When wurtzite carborundum (from an initial WZ structure) is calculated with SCAN, the E − E(P63mc) is 4.64 meV/atom.